Computed values

Formula  Symmetry  System  Method  Remark  Energy of substitution [eV]
Cd4Zn2Se3Te3  #156  Cu substituting for Cd (Cu_Cd) (site 3 of 4), 1 in every 12 substituted  DFT-HSE06  doubtful: it includes the strain energy of another functional's geometry  1.17
Ge3Si11C2  P1  B substituting for C (next to 4 Si), 1 in 4  DFT (LDA)  doubtful: it includes the strain energy of another functional's geometry  -1.06
Sc4ZrAg3  #123  Au substituting for Ag (Au_Ag) (14-fold site), 1 in every 12 substituted  r2SCAN+SOC  doubtful: it includes the strain energy of another functional's geometry  -1.36
CaMg4Pd2  P42/mnm  Cd substituting for Mg, 1 in 16  DFT-HSE06  -  -0.08